r2SCAN run on ZrC in Fm-3m, (110) surface, 16.7 Å slab, with a stepped cut in a cell of 4.71 × 6.66 Å, for the C atom 1.46 Å below the outermost atom finished: Bader charge = -1.88 e, shortest C-Zr distance = 2.152 Å
PBEsol run on anatase TiO₂:Nd (2 Nd replacing Ti, 1 O vacancy, 12-formula-unit cell), lowest arrangement found, stress-free, space group P1, the ideal anatase cell's axes a ≤ b, single domain at 0 K and fixed strain (remark: the same calculation in r2SCAN+rVV10 missed its lab check; the anatase cell is partly reconstructed) finished: lowest principal static permittivity = 21.2, middle principal static permittivity = 26.8, highest principal static permittivity = 36.3
LDA on r2SCAN+rVV10 geometries run on t-Hf₀.₅Zr₀.₅O₂ (100) slab in vacuum (P42/nmc, 8 cation layers), indexed on a 3.6 × 3.6 × 5.2 Å cell, Hf and Zr in alternate planes, with 3 H2O taken up on each face per 37 Å² cell (remark: not checked against measurements; it may have no barrier to the lower form; only metastable) finished: energy relative to the bulk monoclinic (P21/c) phase and free H2O at 0 K = -64.7 meV per cation
ωB97M-V//r2SCAN+rVV10 run on bulk AgCl crystal in Fm-3m, etch reaction AgCl(s) + CF3COOH(g) → Ag(CF3COO)(g) + HCl(g) (remark: only r2SCAN+rVV10 has a lab check's verdict) finished: overall reaction energy per atom removed = 2.77 eV
rev-vdW-DF2 run on Rh(CH₂CHCH)(CO)₂/Rh(211) finished: net Bader charge on the adsorbate = -0.38 e, work function change on adsorption (one adsorbate per 1.07 nm²) = 0.08 eV, highest harmonic wavenumber of the adsorbate = 3130 cm-1
harmonic transition-state theory on RPBE//rev-vdW-DF2 run on F-transfer step from adsorbed MoOF to the Mo(321) surface, MoOF* → MoO* + F* finished: log10 of the forward rate constant in s⁻¹ (200 °C) = 8.2, log10 of the forward rate constant in s⁻¹ (300 °C) = 9.0, log10 of the forward rate constant in s⁻¹ (400 °C) = 9.6, log10 of the backward rate constant in s⁻¹ (300 °C, per site at unit coverages) = 3.8
PBE0-D3(BJ) run on gaseous Mg(nPr)Cl finished: dipole moment = 2.70 D, HOMO energy = -6.98 eV, theoretical HOMO-LUMO gap = 5.94 eV, zero-point energy = 245.4 kJ/mol, standard entropy at 298 K = 364 J/(mol K), harmonic wavenumber of the strongest infrared band = 3081 cm-1
ωB97M-V//ωB97X-D3(BJ) run on gas-phase dissociation AlMe(Me-amd)⁻ → Al(Me-amd)⁻ + CH3, Me-amd: N,N'-dimethylacetamidinato (remark: not checked against measurements) finished: dissociation energy at 0 K = 2.80 eV
HSE06 run on an O vacancy near the interface of amorphous Al2O3 on amorphous InGaZn4O7, 2.1 Å into the amorphous Al2O3 from interface 2, at a site bonded to 3 Al (remark: one site in one model; one charge is only metastable; a nearby site is lower; a lower state of another sort isn't counted; not converged with the cell's size; a lower structure may be missing; this method missed its lab check) finished: transition level above valence band of amorphous Al2O3 (+2/0) = 2.83 eV, transition level below conduction band of amorphous Al2O3 (+2/0) = 2.61 eV
HSE06-D3//r2SCAN+rVV10 run on ZnEt2 adsorbed on diamond(100)-(2×1), with one H on each dimer atom, coverage 0.99 per nm², intact (remark: not checked against measurements) finished: adsorption energy (negative if bound) = -0.55 eV
ωB97X-D3(BJ) run on gaseous GeFBr3⁻, doublet, anion of: tribromofluorogermane finished: Ge-F distance = 1.763 Å, shortest Ge-Br distance (center to ligand) = 2.402 Å, longest Ge-Br distance (center to ligand) = 2.500 Å, smallest Br-Ge-Br angle = 109 degrees, largest Br-Ge-Br angle = 138 degrees, smallest Br-Ge-F angle = 96 degrees
LAK on r2SCAN geometries run on low-density non-crystalline InGaZnO₄ (mass density 5.53 g/cm³), Zn atom (bonded to 4 O; 3.66 Å from the defect) at interstitial H (charge -1; as H on metal; nearest metals In at 1.7 Å, Ga at 2.9 Å, In at 2.9 Å, Ga at 3.4 Å and Ga at 3.5 Å) (remark: such values missed their lab check; a learned potential made the glass; usually not the lowest form at this charge; includes a lasting rearrangement of the glass) finished: quadrupole coupling C_Q of ⁶⁷Zn = 17.2 MHz
r2SCAN run on β-Ga₂O₃, Cu_{Ga} defect, octahedral Ga site, neutral, 2 unpaired electrons finished: distance from Cu to O (the 5th to 6th nearest O) = 2.06 Å, stretching force constant between Cu and O (the 5th to 6th nearest O) = 2.3 eV/Å²
PBE0-D3(BJ)/SMD//B3LYP-D4 run on aqueous cleavage of the Ti-N bond of Ti(OOH)(OH)2-NHTi(OH)3 (a cluster model of titanium nitride in peroxide) by acid hydrolysis with H3O⁺, 3 further explicit waters, etchant at 1 mol/L, hydrolysis (remark: this method missed its lab check; the metal has fewer neighbors than in many solids, so may react far more easily than its film; the metal may hold too few waters; ωB97M-V's barriers on metals are below measured ones; forms with a further bridge, which can be much lower, were left out) finished: Gibbs energy barrier at 25 °C (largest rise from the reactants or any minimum reached first) = 32.0 kJ/mol, log10 of the Eyring rate per bond in s⁻¹ (25 °C, 1 mol/L of etchant) = 7.2
HSE06 on r2SCAN geometries run on a-In–Ga–Zn–O with cation ratio In:Ga:Zn = 2:1:1, O atom (bonded to 1 In and 2 Ga; 3.59 Å from the defect) at an O vacancy holding two H (charge 0; as two H on metals; the missing O was bonded to 1 In, 1 Ga and 1 Zn; nearest metals Zn at 1.5 Å, Ga at 2.0 Å, In at 2.2 Å, Ga at 2.8 Å and Zn at 3.7 Å) (remark: such values missed their lab check; a learned potential made the glass) finished: quadrupole coupling C_Q of ¹⁷O = 5.69 MHz
vdW-DF2 run on (2,4-dimethylpentadienyl)(ethylcyclopentadienyl)ruthenium adsorbed on bare θ-TaN(0001), ending in Ta, coverage 1.12 per nm², intact (remark: the same calculation in r2SCAN+rVV10 missed its lab check; partly dissociated, with a bond stretched by over 18%; the surface is metastable, as it has a lower form; at best metastable, as a reacted form is lower in r2SCAN+rVV10) finished: adsorption energy (negative if bound) = -2.29 eV
G0W0 from r2SCAN + r2SCAN+rVV10 relaxation energies run on 2H-MoS₂ in #194, K_{Mo} defect (remark: not converged with the cell's size; a charge may not be stable; a lower state may be missing; a doubtful quasiparticle; not checked against measurements) finished: transition level above valence band (-2/-3) = 1.48 eV
r2SCAN+rVV10 run on substrate-free HfO₂ film 6 cation layers thick, cut parallel to the (100) plane of the antipolar Pbca crystal, indexed on a 10.0 × 5.2 × 5.0 Å cell, with 1 HF taken up on each face per 26 Å² cell (remark: the same calculation in HSE06 missed its lab check; sensitive to the arrangement of H; the k-mesh can miss a band edge) finished: ionisation energy (from the bulk band edge, mean of both faces) = 8.41 eV
PBEsol on r2SCAN geometries run on interstitial Si in amorphous Ta₇₅Si₂₅, relaxed from the largest voids, mean over sites (remark: not checked against measurements; a learned potential made the glass) finished: solution energy (against bulk Si) = -0.15 eV
HSE06 run on alpha-quartz SiO₂, Mg_{Si} defect, net spin 0 μB at charge 0 and 1 μB at charge -1 (remark: it has rearranged away from the named sites) finished: mass-weighted displacement ΔQ between the charge states (0/-1) = 13.57 amu^½ Å, largest displacement of an atom between the charge states (0/-1) = 1.48 Å
r2SCAN run on N_O defect in a-In-Ga-Zn-O with a cation ratio of In:Ga:Zn = 2:1:3, charge -1, as a nitride ion, with N bonded to Zn at 1.92 Å, In at 2.10 Å, In at 2.17 Å, In at 2.34 Å (remark: a learned potential made the glass) finished: highest harmonic wavenumber of the defect's atoms, with the host held = 618 cm-1, Bader charge of that N = -1.49 e
LAK on r2SCAN geometries run on a-InZnO (In:Zn = 1:1), In atom (bonded to 5 O at 2.01 to 2.35 Å), defect-free, quenched sample 2 (remark: such values missed their lab check, which had only other elements; a learned potential made the glass; the sign means little, as η is near 1) finished: quadrupole coupling C_Q of ¹¹⁵In = 231 MHz
r2SCAN+rVV10 run on FSG (SiOF) with 7 at.% F (modeled as Si₃₆F₈O₆₈), reaction Si-F + H2O → Si-OH + HF of one molecule with one Si-F bond, at one 1.58 Å bond picked as typical, with the attacked Si bonded to F at 1.58, O at 1.60, O at 1.62 and O at 1.62 Å, and the leaving F to 1 Si, in the product (remark: the glass is a bond-switching model) finished: distance from the attacked Si to the molecule's O = 1.61 Å
ωB97X-D3(BJ) run on gaseous Ti(C5Me5)(OMe)3, name: trimethoxo(pentamethylcyclopentadienyl)titanium finished: smallest O-Ti-O angle = 100 degrees, largest O-Ti-O angle = 105 degrees
RPBE ΔSCF on r2SCAN+rVV10 geometries run on 0.25 ML O(fcc)/Ir(111)-(2×2), F atom (bonded to Ir of the surface; one of 2 alike) of reacted SF4 (split into F2OS (with O from the slab, on Ir) and 2 × F (on Ir)), coverage 0.98 per nm² (remark: its lab check passed, but had no case like this; other products may be lower) finished: core-level F 1s binding energy (from the Fermi level, calibrated to one measured line) = 681.95 eV
scalar-relativistic MP2 run on an isolated pair of neutral He and Sb atoms, lowest electronic state found, head-on collision, by centre-of-mass energy (remark: not checked against measurements) finished: distance of closest approach (at 1000 eV) = 0.2855 Å, distance of closest approach (at 3000 eV) = 0.1624 Å
rev-vdW-DF2 run on single Sn_Si defect 6.1 Å beneath the Si-terminated CoSi₂(111) surface (remark: this method missed its lab check on pure metals; the thin clean slab is slightly more stable with its upper planes slid) finished: substitution energy (Sn taken from solid α-Sn, Si returned to solid Si) = 1.70 eV
B2GP-PLYP-D3(BJ)//ωB97X-D3(BJ) run on gas-phase dissociative electron attachment e⁻ + MgHEt → MgEt + H⁻ (remark: not checked against measurements) finished: thermochemical threshold energy at 0 K = 2.30 eV
PBEsol ΔSCF on r2SCAN geometries run on monoclinic HfO₂(010) sandwiched between TiN(001) electrodes with an excess of 7.5 O atoms/nm², Hf atom (bonded to 7 O at 2.08 to 2.26 Å; 5.5 Å into the monoclinic HfO2(010) from the electrode's outer plane) in a stack (remark: atoms' shifts narrowly missed their lab check; one small model of the interface; the oxide's binding energies are probably too high) finished: difference of the Hf 4f binding energy from that of gaseous HfF4 (the solid's counted from the Fermi level, and the gas's from the vacuum level) = -8.52 eV
HISS run on Se vacancy with added H near the interface of amorphous HfO2 on monolayer WSe2, 1.6 Å into the monolayer WSe2 from interface 1 (remark: one site in one model; shallow levels aren't counted; the passivant doesn't stay bonded at the defect; its depth differs with its charge) finished: stable charge with the Fermi level at the VBM of monolayer WSe2 = 1 e, stable charge with the Fermi level at the CBM of monolayer WSe2 = -2 e
ωB97M-V//ωB97X-D3(BJ) run on gas-phase abstraction MoO2(acac)2 + H → MoO2(CH3C(O)CHC(CH2)O)(acac) + H2, acac: acetylacetonate (remark: this method missed its lab check on activation energies) finished: activation enthalpy at 298 K (from separated reactants, doublet path) = 28.6 kJ/mol
r2SCAN+rVV10 run on substitutional defect Hf_Te in an unsupported 2H-MoTe₂ sheet one monolayer thick (remark: the same atoms are lower as another defect; such values missed their lab check) finished: transition level above valence band (0/-1) = 1.27 eV, transition level below conduction band (0/-1) = -0.10 eV, transition level relative to the vacuum level (0/-1) = -3.80 eV